one gallium atom on free-standing monolayer 1H-MoS2 with a vacancy of one molybdenum and three of its sulfur neighbours (cut from the upper face), where it lands from above / r2SCAN+rVV10 / QTAIM charge of Ga: 0.48 e / Hirshfeld magnetic moment of Ga: 0.05 μB / total spin magnetic moment: 1 μB / shortest Ga-S distance: 2.69 Å / shortest Ga-Mo distance: 2.99 Å
AlAs in F-43m, #216, B_Al at the (111) intrinsic stacking fault, charge 0 / PBEsol on r2SCAN geometries (remark: not checked against measurements) / segregation energy at the site closest to the fault plane (negative = bound): 0.023 eV / E_seg at the most stable site near the fault, negative for binding: -0.012 eV
bare Cu(111), tetrakis(dimethylamido)zirconium adsorbed, 0.88 nm² cell / transition-state theory on optB88-vdW//r2SCAN+rVV10 (remark: not checked against measurements; crowded by its periodic images) / Arrhenius Ea for molecular desorption at 250 °C: 1.60 eV / log10 of the first-order rate constant for molecular desorption in s⁻¹ at 150 °C: 3.4 / log10 of the first-order rate constant for molecular desorption in s⁻¹ at 250 °C: 7.1 / log10 of the first-order rate constant for molecular desorption in s⁻¹ at 350 °C: 9.6 / log10 of the first-order rate constant for molecular desorption in s⁻¹ at 450 °C: 11.3
α-Al2O3, C–N defect pair (C_O–N_O), charge +2, spin 1/2, about C1 symmetry, nucleus: O with 1 C at 1.49 Å and 3 Al at 1.87 to 2.09 Å, 1.49 Å from the atom with the most spin / r2SCAN on HSE06 geometries (remark: in a test radical the isotropic part was over 25% off the all-electron value) / ¹⁷O Fermi contact term: -13.9 MHz / anisotropic part b of the ¹⁷O hyperfine interaction (A∥ = a_iso + 2b): -9.67 MHz
amorphous In-Ga-Zn oxide (In:Ga:Zn = 1:2:1), Ga atom (bonded to 5 O; 2.51 Å from the defect) at interstitial H (charge -1; as a hydroxyl; nearest metals Ga at 2.5 Å, Ga at 2.6 Å, Zn at 2.6 Å, In at 2.8 Å and Ga at 2.8 Å) / LAK on r2SCAN geometries (remark: such values missed their lab check; a learned potential made the glass; it may ionize in a larger cell; metals trap two of the electrons, and in HSE06 such forms are almost never as stable as charge +1) / gallium-71 quadrupolar coupling C_Q: 19.2 MHz
an O dangling bond (backed by one Si) near the interface of SiO2 on Si0.75Ge0.25(110) strained to Si, 5.8 Å into the amorphous SiO2 from interface 1 / HSE06 (remark: one site in one model) / net spin polarization N↑ − N↓ in charge state -1: 0.00 μB / nearest-neighbor distance of the O atom, to Si, charge state -1: 1.585 Å / IAO charge of the O atom, charge state -1: -0.94 e
the reaction N(CH3)2* → CH3NCH2* + H* on Hf/N-terminated HfN(100) / harmonic transition-state theory on optB88-vdW//rev-vdW-DF2 (remark: the same calculation in rev-vdW-DF2 missed its lab check on barriers; the program warned about an electronic state; the barrier may be too low, as DFT didn't follow the whole path) / 200 °C forward rate constant, log10(k/s⁻¹): 4.5 / 300 °C forward rate constant, log10(k/s⁻¹): 5.8 / 400 °C forward rate constant, log10(k/s⁻¹): 6.7 / 300 °C reverse rate constant per site at unit coverages, log10(k/s⁻¹): 5.6
H_i in a-Ga-Zn-O (Ga:Zn = 2:1), charge -1, with H bonded to Ga at 1.58 Å, Zn at 2.10 Å, and 2.49 Å from the nearest O / r2SCAN (remark: a learned potential made the glass; this method's wavenumbers just missed their lab check) / maximum harmonic vibrational wavenumber of H: 1805 1/cm / Bader atomic charge of H: -0.42 e
a-In–Ga–Zn–O with cation ratio In:Ga:Zn = 1:3:2, H atom (neighbours In at 1.82 Å (which has 4 O); nearest O at 2.70 and 2.73 Å) at interstitial H (charge -1; as H on metal; nearest metals In at 1.8 Å, Ga at 2.7 Å, Ga at 2.7 Å, Zn at 2.8 Å and Zn at 2.9 Å) / LAK on r2SCAN geometries (remark: such values missed their lab check, which had only other elements; a learned potential made the glass; usually not the lowest form at this charge) / ²H quadrupole coupling constant C_Q: 0.047 MHz / ηQ: 0.00
gaseous TaCl5(AsH3)⁺, doublet, in loosely held pieces, cation of: (arsine)pentachlorotantalum / ωB97X-D3(BJ) (remark: DFT may falsely share the charge between the ion's pieces) / Hirshfeld charge on Ta: 0.64 e / minimum Hirshfeld atomic charge q(Cl): -0.09 e / highest Hirshfeld charge on any Cl atom: -0.01 e / unpaired spin population on tantalum from Hirshfeld analysis: 0.02 / lowest integrated spin density on a single Cl atom (Hirshfeld partitioning): 0.01 / maximum Hirshfeld spin population on a single Cl atom: 0.25
bromellite (BeO), P-on-O substitution (P_O), charge -1, no free-carrier scattering, 1e20 defects/cm³, averaged over directions / r2SCAN + T-matrix and Boltzmann transport (remark: this method missed its lab check on dopants that give free carriers; the defect's scattering is probably a little low; the change in the bonds probably reaches beyond the atoms calculated) / phonon thermal conductivity kph at 300 K for a Casimir length of 20 nm: 41.5 W/(m K) / phonon thermal conductivity kph at 300 K for a Casimir length of 100 nm: 85.9 W/(m K) / phonon thermal conductivity kph at 300 K for a Casimir length of 1000 nm: 138 W/(m K)
clean W(110) surface, reaction MoCl5 → MoCl4* + Cl* at a full inhibitor layer of trimethoxy(propyl)silane (bound by Si(nPr)(OMe)3 → SiC5H13O2* + CH2O* + ½ H2; 2.0 per nm²), less one molecule per cell,, 1.48 nm² cell / rev-vdW-DF2//r2SCAN+rVV10 (remark: not checked against measurements; other bonds change too; the reference layer relaxed to a lower form) / ΔEr for forming the adsorbed products from the non-interacting reactants: -6.17 eV